Simulation summary

GaN(0001), with OH on three in four of the top Ga atoms and H2O on the rest, after adsorbing 7.6 HCl per nm², 1.05 nm² cell by r²SCAN+rVV10 (remark: a rebuilt layer, which a real surface needn't reach; from a provisional projection; the polar slab has an unscreened field; the starting surface has a lower form) → mean Cl-Ga ICOHP (added Cl bonded to 1 Ga) -6.16 eV, mean Cl-Ga bond order ICOBI (added Cl bonded to 1 Ga) 0.75